reduced-density amorphous InGaZnO4 (ρ = 5.53 g cm⁻³), In atom (with a share of the trapped electrons; neighbours O at 2.10, 2.20, 2.20 and 2.41 Å; nearest metal Zn at 2.58 Å; 4.55 Å from the defect) at interstitial H (charge -1; as a hydroxyl; nearest metals Zn at 2.4 Å, Zn at 2.5 Å, Zn at 2.7 Å, In at 3.2 Å and Ga at 3.3 Å); HSE06 on r2SCAN geometries (remark: such values missed their lab check, which had only other elements; a learned potential made the glass; it may ionize in a larger cell; metals trap two of the electrons, and in HSE06 such forms are almost never as stable as charge +1; includes a lasting rearrangement of the glass); quadrupole coupling C_Q of ¹¹⁵In: -281 MHz; field-gradient asymmetry η: 0.78